Computed values

[r2SCAN+U] V3(PO4)2 (space group P21/c): G = 54 GPa, Young's modulus = 135 GPa
[r2SCAN+rVV10] TlPrS2 (space group R-3m): G = 26 GPa, Young's modulus = 66 GPa
[r²SCAN] Ag24Cd7O32 (space group I23): G = 18 GPa, Young's modulus = 52 GPa
[r²SCAN] barium strontium rhodium arsenide (BaSrRh₄As₄) (space group Cmmm, orthorhombic): G = 35 GPa, Young's modulus = 92 GPa
[r²SCAN] Sc7TiP8 (space group Fm-3m): G = 74 GPa, Young's modulus = 180 GPa
[r²SCAN] Sc2CBr (space group P63/mmc): G = 64 GPa, Young's modulus = 155 GPa
[r²SCAN] Sr₃SbI₃ (space group I4₁32, cubic): G = 11 GPa, Young's modulus = 27 GPa
[r2SCAN+rVV10] Cs2Sb2TeS3 (space group P-1): G = 6 GPa, Young's modulus = 16 GPa
[r²SCAN] calcium ruthenium oxide (Ca₉Ru₂O₉) (space group I4/mmm, tetragonal): G = 81 GPa, Young's modulus = 199 GPa
[r2SCAN+rVV10] MoO₃-II: G = 49 GPa, Young's modulus = 116 GPa
[r2SCAN+rVV10] Rb3Ca2Br7 (space group I4/mmm): G = 9 GPa, Young's modulus = 23 GPa
[r²SCAN] MgZnAl4O8 (space group Pmma): G = 108 GPa, Young's modulus = 277 GPa
[r²SCAN] V3S4 (space group C2/m): G = 64 GPa, Young's modulus = 154 GPa
[r2SCAN+U] Ca₄NiFeMo₂O₁₂ (space group P1̄, triclinic): G = 70 GPa, Young's modulus = 182 GPa
[r²SCAN] NdRuO3 (space group Pnma): G = 68 GPa, Young's modulus = 184 GPa
[r²SCAN] Ta8N13 (space group Pm): G = 102 GPa, Young's modulus = 270 GPa